Calculated properties

Pb2RbPBr2 (P-6m2), +1% isotropic strain within the (0001) plane | HSE06@PBE | calculated bandgap energy 0.51 eV
zinc-blende TiC (F-43m) | DFT (PBE) | calculated bandgap energy 0.41 eV